* orthorhombic AgBiSF<sub>2</sub>(110) surface in #63, 11.0 Å thick layer: DFT-HSE06 (remark: doubtful: the cells may differ in a second way, such as a distortion that only some of them made, so their differences needn't come from the stated change) computed lowest direct band-gap energy E<sub>dir</sub> 3.786 eV
* BeZnS2, (11-20) film, about 7 Å thick ({110} on the underlying cubic axes), with O for the outermost S: TASK computed lowest direct band-gap energy E<sub>dir</sub> 4.187 eV
* tetragonal SnHg<sub>3</sub>S<sub>4</sub>(100) surface in #121, 6.0 Å thick layer: DFT-HSE06 computed lowest direct band-gap energy E<sub>dir</sub> 2.694 eV
* monoclinic InGeS<sub>3</sub> in #12, two-dimensional (2D) nanosheet, layer number N = 1: r2SCAN+D3(BJ) computed lowest direct band-gap energy E<sub>dir</sub> 1.516 eV
* MgHg4STe4 in I-4m2, (100) surface, 4.5 Å film: r2SCAN+D3(BJ)-ATM computed lowest direct band-gap energy E<sub>dir</sub> 1.097 eV
* orthorhombic Sr<sub>2</sub>PtH<sub>6</sub>(110) surface in #64, 7.7 Å thick layer: DFT-HSE06 computed lowest direct band-gap energy E<sub>dir</sub> 3.007 eV
* monoclinic Bi<sub>2</sub>Ti<sub>2</sub>O<sub>7</sub>(110) surface in #12, 16.7 Å thick layer: DFT-HSE06 computed lowest direct band-gap energy E<sub>dir</sub> 3.977 eV; vs experimental value: bulk Bi2Ti2O7 (Fd-3m): band gap = 3.0 eV
* rhombohedral ZrSHCl in #160, two-dimensional (2D) nanosheet, 2-layer stack: HSE06+D3 computed lowest direct band-gap energy E<sub>dir</sub> 1.731 eV, harmonic average of the effective mass of holes over crystal directions 0.564 m0